Calculated properties

Ca3La2Au4 (P21/c) was studied in DFT-r2SCAN, where its maximum ρλ over the transport axes equals 36.3 ×10⁻¹⁶ Ω m².
Within DFT-r2SCAN, Hf2ZnGa3 (Cmmm) is found to have an absolute value of the nuclear quadrupole coupling constant of zinc of 13.5 MHz and a Zn NQR frequency ν<sub>NQR</sub> (highest line) of 4.03 MHz.
Within r2SCAN+rVV10, As<sub>2</sub>Se<sub>2</sub>S (C2/m) is found to have a 46 component of the elastic stiffness tensor in Voigt notation of 1.4 GPa.
Within DFT-r2SCAN, Pd<sub>5</sub>PbP (P4/mmm) is found to have a theoretical band-gap energy of 0.0 eV.
Within DFT-r2SCAN, Pd2 Si1 Sm1 (Pnma, No. 62) is found to have a mean Sm Bader volume of 17.6 Å^3, a mean Pd Bader volume of 19.8 Å^3 and a mean Si Bader volume of 15.1 Å^3.
Within r2SCAN+rVV10, Tl<sub>2</sub>PbHgBr<sub>4</sub> (C2/m) is found to have a shortest Pb–Br distance of 2.99 angstrom, a shortest Tl–Br distance of 3.19 angstrom and a shortest Tl–Hg distance of 3.37 angstrom.
Nd<sub>3</sub>B<sub>2</sub>N<sub>4</sub> (Immm) was studied in DFT-r2SCAN, where its imaginary part of the dielectric constant due to interband transitions at 0.5 eV equals 4.4, its imaginary part of the dielectric constant due to interband transitions at 0.75 eV equals 2.5, its imaginary part of the dielectric constant due to interband transitions at 1 eV equals 2.2, its imaginary part of the dielectric constant due to interband transitions at 1.25 eV equals 4.1, its imaginary part of the dielectric constant due to interband transitions at 1.5 eV equals 2.4 and its imaginary part of the dielectric constant due to interband transitions at 2 eV equals 3.1.
In the lab, MnO2 (pyrolusite, P42/mnm) shows a band gap of 0.25 eV. ramsdellite manganese dioxide (Pnma) was studied in DFT-HSE06, where its theoretical minimum direct band gap equals 3.04 eV.
Within DFT-r2SCAN, Y<sub>2</sub>Au<sub>4</sub>In<sub>3</sub> (P-3m1) is found to have a shortest Au–In distance of 2.91 angstrom and a shortest Y–Au distance of 2.95 angstrom.
Within DFT-r2SCAN, bismuth dioxide (Pnna) is found to have an a-axis hole mass m<sub>h</sub>,a of 3.5 m0, a m<sub>h</sub>* along b of 9.1 m0 and an effective mass of holes in the c direction of 10 m0.
Within r2SCAN+rVV10, In<sub>2</sub>Ta<sub>3</sub>Te<sub>6</sub> (R32) is found to have an average In Bader charge of 0.51 e, an average Ta Bader charge of 1.21 e and an average Te Bader charge of -0.77 e.
Within DFT-r2SCAN, MgZrZn (P4mm) is found to have a magnetic moment of 0.0 μ_B/atom.
Ba<sub>2</sub>MnO<sub>3</sub> (C2/c) was studied in r2SCAN+U, where its shear modulus μ equals 35.9 GPa, its Young's modulus E equals 93.0 GPa, its transverse contraction ratio equals 0.29, its theoretical density equals 5.86 g/cm3, its bulk modulus (K) equals 71.6 GPa and its universal anisotropy index A^U equals 0.48.
Pd<sub>8</sub>Te<sub>2</sub>Se (C2/m) was studied in DFT-r2SCAN, where its density of states at the Fermi level equals 0.44 per eV per atom.
C15 HfCr<sub>2</sub> was studied in DFT-r2SCAN, where its main component V<sub>zz</sub> of the EFG tensor at Hf equals 4.69 ×10²¹ V/m², its η<sub>Q</sub>(Hf) equals 0.78, its absolute value of the nuclear quadrupole coupling constant of hafnium equals 383 MHz, its Hf NQR frequency ν<sub>NQR</sub> (highest line) equals 76.6 MHz, its main component V<sub>zz</sub> of the EFG tensor at Cr equals -1.51 ×10²¹ V/m² and its η<sub>Q</sub>(Cr) equals 0.83.
Within r2SCAN shifted to the HSE06 gap with spin–orbit coupling, MgCd<sub>4</sub>Te<sub>5</sub> (R3m) is found to have a long-wavelength index of refraction of 2.59, an optical dielectric constant of 6.73, a refractive index n (λ = 589 nm) of 2.87, a double refraction at long wavelengths of 0.009, an optical birefringence at 589 nm of 0.038 and a threshold energy for direct absorption of 1 per micrometer of 1.64 eV.